Task: estimate the PBEsol ΔSCF on r²SCAN+rVV10 geometries result for a C atom (in C8H20N2Si; bonded to 2 H, N and C; one of 4 alike) of reacted SiH2(NEt2)2 (split into C8H20N2Si (on Ru) and 2 × H (on Ru)) on Ru(0001) (clean surface) (coverage 0.63 per nm²) (remark: not checked against measurements; other products may be lower).
Answer: core-level C 1s binding-energy shift (relative to C bonded to 2 H, N and C in gaseous SiH2(NEt2)2, after adding the adsorbate-free surface's work function) -0.84 eV

Q: What does r²SCAN ΔSCF on r²SCAN+rVV10 geometries give for a C atom (in C2F3O2; bonded to 2 O and C) of the adsorbed product of the step OH* + CF3COOH → O2CCF3* + H2O on hydroxylated MgO(111) substrate with 13.1 × 10¹⁴ bridging OH groups/cm² (coverage 1.09 per nm²) (remark: not checked against measurements; the product may have lower forms; less sure, as electrons probably drifted into a level that the hole pulls down)?
A: The chemical shift ΔEb of the carbon 1s binding energy relative to carbon bonded to 2 oxygen atoms and to carbon in CF3COOH vapour is -4.48 eV and the C 1s final-state shift vs. C with 2 O and one C as nearest neighbors in CF3COOH vapor is -2.13 eV.

Task: estimate the HSE06 ΔSCF on r²SCAN+rVV10 geometries result for a C atom (bonded to 2 O and C, and to N of the surface) of intact adsorbed acetic acid on clean β-Si3N4(0001) surface (coverage 0.67 per nm²) (remark: not checked against measurements; the surface is metastable, as it has a lower form; at best metastable, as a reacted form is lower).
Answer: chemical shift ΔEb of the carbon 1s binding energy relative to carbon bonded to 2 oxygen atoms and to carbon in AcOH vapour -0.74 eV

Task: estimate the HSE06 ΔSCF on r²SCAN+rVV10 geometries result for a C atom (in C5HF6O2; bonded to O and 2 C; one of 2 alike) of reacted hexafluoroacetylacetone (enol) (split into C5HF6O2 (on Hf) and H (on O)) on pristine monoclinic HfO2(-111) (coverage 0.76 per nm²) (remark: not checked against measurements; other products may be lower; less sure, as electrons probably drifted into a level that the hole pulls down).
Answer: C 1s core-level shift (CLS) with respect to the C atom of the free Hhfac molecule that is bonded to O and 2 C and lies 1.23, 1.43 and 1.54 Å from its heavy neighbours -1.49 eV

Task: estimate the RPBE ΔSCF on r²SCAN+rVV10 geometries result for a C atom (bonded to H and 2 C) of intact adsorbed acetylacetone (enol) on bare C54-TiSi2(001) (coverage 0.64 per nm²) (remark: not checked against measurements; the thin slab distorts; the surface is metastable, as it has a lower form).
Answer: core-level C 1s binding-energy shift (relative to C bonded to H and 2 C in gaseous Hacac, after adding the adsorbate-free surface's work function) -2.22 eV

Q: What does r²SCAN ΔSCF on r²SCAN+rVV10 geometries give for a C atom (in C3H9Si; bonded to 3 H and Si) of the adsorbed product of the step SiHMe3 → SiMe3* + H* on Mo(110) (clean surface) (coverage 0.89 per nm²) (remark: not checked against measurements; the product may have lower forms)?
A: The core-level C 1s binding-energy shift (relative to C bonded to 3 H and Si in gaseous SiHMe3, after adding the adsorbate-free surface's work function) is -1.47 eV, the initial-state part of the C 1s shift (relative to C bonded to 3 H and Si in gaseous SiHMe3, after adding the adsorbate-free surface's work function) is 0.85 eV and the final-state (screening) part of the C 1s shift (relative to C bonded to 3 H and Si in gaseous SiHMe3, after adding the adsorbate-free surface's work function) is -2.32 eV.

Q: What does RPBE ΔSCF on r²SCAN+rVV10 geometries give for a C atom (in C8H10O2Ru; bonded to 3 C and Ru; one of 2 alike) of the adsorbed product of the step Ru(dmbd)(CO)3 → Ru(dmbd)(CO)2* + CO* (dmbd = 2,3-dimethylbutadiene) on Pt(111) (clean surface) (coverage 0.94 per nm²) (remark: not checked against measurements; the program warned about the relaxation's electronic state; the product may have lower forms; a charge-transfer final state, so the main line may lie higher)?
A: The core-level C 1s binding-energy shift (relative to C bonded to 3 C and Ru in gaseous Ru(dmbd)(CO)3, after adding the adsorbate-free surface's work function) is -0.79 eV.

Q: What does HSE06 ΔSCF on r²SCAN+rVV10 geometries give for a C atom (in C5H5Hf; bonded to H, 2 C and Hf; one of 5 alike) of the adsorbed product of the step O-H* + (O)2Hf(C5H5)(NMe2)* → (O)3Hf(C5H5)* + HNMe2 (earlier: HfCp(NMe2)3 binds at O-H and loses NMe2 as HNMe2, then the grafted group loses NMe2 as HNMe2 to another O-H) on am-SiO2 with a surface OH concentration of 4.1 per nm² (coverage 0.69 per nm²) (remark: not checked against measurements; one small patch, and a learned potential made the glass; the surface is metastable, as it has a lower form; the product may have lower forms)?
A: The C 1s binding energy shift relative to C bonded to H, 2 C and Hf in gas-phase HfCp(NMe2)3 is 0.72 eV.

Task: estimate the r²SCAN ΔSCF on r²SCAN+rVV10 geometries result for a C atom (in C4F4; bonded to 2 F and C) of reacted hexafluorobutadiene (split into 2 × F (on Al) and C4F4 (on Al and Ni)) on bare NiAl(110) (coverage 1.08 per nm²) (remark: not checked against measurements; other products may be lower).
Answer: C 1s CLS (reference: C bonded to 2 F and C in C4F6 gas, adsorbate-free surface WF added) -3.28 eV, initial-state contribution to the C 1s core-level shift relative to C bonded to 2 F and C in gas-phase C4F6 (work function of the adsorbate-free surface added) 0.20 eV and C 1s binding-energy shift due to final-state screening (relative to C with bonds to 2 F and C in C4F6 vapour, after adding the adsorbate-free surface's work function) -3.48 eV

Q: What does r²SCAN ΔSCF on r²SCAN+rVV10 geometries give for a C atom (in C6H5S; bonded to 2 C and S, and to W of the surface) of reacted PhSH (split into C6H5S (on W) and H (on W)) on W(110) (clean surface) (coverage 0.88 per nm²) (remark: not checked against measurements; other products may be lower)?
A: The core-level C 1s binding-energy shift (relative to C bonded to 2 C and S in gaseous PhSH, after adding the adsorbate-free surface's work function) is -1.86 eV, the initial-state part of the C 1s shift (relative to C bonded to 2 C and S in gaseous PhSH, after adding the adsorbate-free surface's work function) is 1.27 eV and the final-state (screening) part of the C 1s shift (relative to C bonded to 2 C and S in gaseous PhSH, after adding the adsorbate-free surface's work function) is -3.13 eV.

Q: What does PBEsol ΔSCF on r²SCAN+rVV10 geometries give for a C atom (in C8H13Pt; bonded to 3 C) of the adsorbed product of the step Pt(MeCp)Me3 → Pt(MeCp)Me2* + Me* on Ir(111) (clean surface) (coverage 0.98 per nm²) (remark: not checked against measurements; the product may have lower forms)?
A: The core-level C 1s binding-energy shift (relative to C bonded to 3 C and Pt in gaseous Pt(MeCp)Me3, after adding the adsorbate-free surface's work function) is -1.39 eV.

Q: What does HSE06 ΔSCF on r²SCAN+rVV10 geometries give for a C atom (bonded to O and Co; one of 2 alike) of intact adsorbed CoCp(CO)2 on am-Al2O3 with a surface OH concentration of 7.2 per nm² (coverage 0.90 per nm²) (remark: not checked against measurements; one small patch, and a learned potential made the glass; the surface is metastable, as it has a lower form)?
A: The core-level C 1s binding-energy shift (relative to C bonded to O and Co in gaseous CoCp(CO)2) is 0.12 eV.

Task: estimate the PBEsol ΔSCF on r²SCAN+rVV10 geometries result for a C atom (in C5HF6O2, which has no bond to the surface; bonded to 3 F and C; one of 2 alike) of reacted hexafluoroacetylacetone (enol) (split into C5HF6O2 (with no bond to the surface) and H (on N)) on amorphous Si2N2O with 1.7 NH2, 3.4 OH and 3.4 NH per nm² (coverage 0.85 per nm²) (remark: not checked against measurements; one small patch, and a learned potential made the glass; the surface is metastable, as it has a lower form; other products may be lower).
Answer: C 1s binding energy shift relative to gas-phase Hhfac (C bonded to 3 F and C, at 1.34, 1.34, 1.34 and 1.52 Å from its heavy neighbors) -2.57 eV

Task: estimate the PBEsol ΔSCF on r²SCAN+rVV10 geometries result for a C atom (bonded to 3 H and O) of intact adsorbed SiMe3(OMe) on bare Si(100) slab with p(2×2) dimer buckling (coverage 0.85 per nm²) (remark: not checked against measurements; at best metastable, as a reacted form is lower; less sure, as electrons probably drifted into a level that the hole pulls down).
Answer: core-level C 1s binding-energy shift (relative to C bonded to 3 H and O in gaseous SiMe3(OMe)) -0.30 eV

Task: estimate the r²SCAN ΔSCF on r²SCAN+rVV10 geometries result for a C atom (in C4H10AlO; bonded to 3 H and Al) of reacted AlMe2(OiPr) (split into C4H10AlO (on Rh) and CH3 (on Rh)) on Rh(111) (clean surface) (coverage 1.01 per nm²) (remark: not checked against measurements; other products may be lower).
Answer: C 1s binding energy shift relative to C bonded to 3 H and Al in gas-phase dimethylaluminum isopropoxide, after adding the work function of the adsorbate-free surface -1.09 eV, initial-state part of the C 1s shift (relative to C bonded to 3 H and Al in gaseous AlMe2(OiPr), after adding the adsorbate-free surface's work function) 0.87 eV and final-state (screening) part of the C 1s shift (relative to C bonded to 3 H and Al in gaseous AlMe2(OiPr), after adding the adsorbate-free surface's work function) -1.96 eV

Task: estimate the HSE06 ΔSCF on r²SCAN+rVV10 geometries result for a C atom (bonded to 3 H and C; one of 2 alike) of intact adsorbed Ru(EtCp)2 on pristine monoclinic ZrO2(-111) (coverage 0.75 per nm²) (remark: not checked against measurements).
Answer: core-level C 1s binding-energy shift (relative to C bonded to 3 H and C in gaseous Ru(EtCp)2) -0.22 eV

Q: What does r²SCAN ΔSCF on r²SCAN+rVV10 geometries give for a C atom (in C9H24HfN3; bonded to 2 H, N and C; one of 3 alike) of the adsorbed product of the step Ge-H* + Hf(NEtMe)4 → Ge-Hf(NEtMe)3* + HNEtMe on Ge(100)-(2×1), with one H on each dimer atom (coverage 0.78 per nm²) (remark: not checked against measurements; the product may have lower forms)?
A: The C 1s binding energy shift relative to C bonded to 2 H, N and C in gas-phase Hf(NEtMe)4 is -0.20 eV, the initial-state part of the C 1s shift (relative to C bonded to 2 H, N and C in gaseous Hf(NEtMe)4) is 0.90 eV and the final-state (screening) part of the C 1s shift (relative to C bonded to 2 H, N and C in gaseous Hf(NEtMe)4) is -1.10 eV.

Task: estimate the PBEsol ΔSCF on r²SCAN geometries result for a substitutional O impurity at the C site neighboring a substitutional P impurity at the Si site in 4H-silicon carbide [P6_3mc] (4H polytype, charge +1, on the Si site with 4 C at 1.88 to 1.89 Å and the C site with 4 Si at 1.88 to 1.90 Å, atom: C with 1 P at 1.85 Å and 3 Si at 1.87 to 1.91 Å, 1.9 Å from the defect) (remark: such values missed their lab check).
Answer: ΔEB(C 1s) relative to the same site in the perfect lattice 0.74 eV and C 1s XPS chemical shift vs. the mean of all carbon sites in the defect-free crystal 0.71 eV

Q: What does PBEsol ΔSCF on r²SCAN+rVV10 geometries give for a C atom (in C2H5S; bonded to 2 H, C and S) of the adsorbed product of the step OH* + EtSH → SEt* + H2O on hydroxylated wurtzite ZnO(0001) (5.6 bridging OH/nm²) (coverage 0.92 per nm²) (remark: not checked against measurements; the slab has an unscreened polarization field; the product may have lower forms)?
A: The core-level C 1s binding-energy shift (relative to C bonded to 2 H, C and S in gaseous EtSH) is -2.73 eV.

Task: estimate the r²SCAN ΔSCF on r²SCAN+rVV10 geometries result for a C atom (bonded to 3 H and C; one of 2 alike) of intact adsorbed acetylacetone (enol) on bare NiSi(010), in the setting Pnma, whose b is the shortest axis (coverage 0.89 per nm²) (remark: not checked against measurements; the thin slab distorts; the surface is metastable, as it has a lower form).
Answer: core-level C 1s binding-energy shift (relative to C bonded to 3 H and C in gaseous Hacac, 1.50 Å from its heavy neighbour, after adding the adsorbate-free surface's work function) -1.04 eV, initial-state part of the C 1s shift (relative to C bonded to 3 H and C in gaseous Hacac, 1.50 Å from its heavy neighbour, after adding the adsorbate-free surface's work function) 0.96 eV and final-state (screening) part of the C 1s shift (relative to C bonded to 3 H and C in gaseous Hacac, 1.50 Å from its heavy neighbour, after adding the adsorbate-free surface's work function) -2.00 eV

Task: estimate the PBEsol ΔSCF on r²SCAN+rVV10 geometries result for a C atom (bonded to H, N and C) of intact adsorbed pyrrole on adsorbate-free (111) surface of CoSi2 with Si/Co/Si as its top three atomic layers (coverage 0.91 per nm²) (remark: not checked against measurements).
Answer: core-level C 1s binding-energy shift (relative to C bonded to H, N and C in gaseous pyrrole, after adding the adsorbate-free surface's work function) -0.51 eV

Q: What does PBEsol ΔSCF on r²SCAN+rVV10 geometries give for a C atom (in CO; bonded to O, and to Ru of the surface; one of 2 alike) of reacted dicobalt hexacarbonyl tert-butylacetylene (split into C10H9Co2O4 (on Al and Ru), 2 × CO (on Ru) and H (on Ru)) on bare RuAl(110) (coverage 1.00 per nm²) (remark: not checked against measurements; other products may be lower)?
A: The core-level C 1s binding-energy shift (relative to C bonded to O and Co in gaseous CCTBA, after adding the adsorbate-free surface's work function) is -2.58 eV.

Task: estimate the PBEsol ΔSCF on r²SCAN+rVV10 geometries result for a C atom (bonded to 3 H and N; one of 2 alike) of intact adsorbed 1,3-dimethylimidazol-2-ylidene on bare Cu(111) (coverage 1.14 per nm²) (remark: not checked against measurements; the hole is probably overscreened in this small cell).
Answer: core-level C 1s binding-energy shift (relative to C bonded to 3 H and N in gaseous IMe, after adding the adsorbate-free surface's work function) -0.68 eV

Task: estimate the RPBE ΔSCF on r²SCAN+rVV10 geometries result for a C atom (bonded to 3 H and N; one of 2 alike) of intact adsorbed SiMe3(NMe2) on bare Co(0001) (coverage 1.19 per nm²) (remark: not checked against measurements).
Answer: shift in carbon 1s binding energy, after adding the work function of the surface without adsorbate, from that of C bonded to 3 H and one N in N,N-dimethyltrimethylsilylamine vapour -0.79 eV